DFT results

Within r²SCAN with HSE06 band edges, a vacant F site in Mg5B3O9F in Pnma, orthorhombic is found to have an ε(+1/0) − Ev of 4.59 eV, an Ec − ε(+1/0) of 2.68 eV, an ε(0/-1) − Ev of 5.58 eV and an Ec − ε(0/-1) of 1.68 eV.
Within DFT-HSE06, an O-on-F antisite defect in rhombohedral dysprosium oxide fluoride (remark: 4f levels left out) is found to have an ε(+2/+1) − Ev of 0.44 eV, an Ec − ε(+2/+1) of 6.22 eV, an ε(+1/-1) − Ev of 1.52 eV and an Ec − ε(+1/-1) of 5.14 eV.
Within DFT-HSE06, a H interstitial in AlZn2CuSe4 in I-42m, tetragonal is found to have an ε(+1/-1) − Ev of 1.30 eV and an Ec − ε(+1/-1) of 0.94 eV.
A Nb self-interstitial in foordite (tin niobate) was studied in DFT-HSE06, where its ε(+5/+3) − Ev equals 1.44 eV, its Ec − ε(+5/+3) equals 1.06 eV, its ε(+3/+2) − Ev equals 1.92 eV, its Ec − ε(+3/+2) equals 0.58 eV, its ε(+2/+1) − Ev equals 1.97 eV and its Ec − ε(+2/+1) equals 0.53 eV.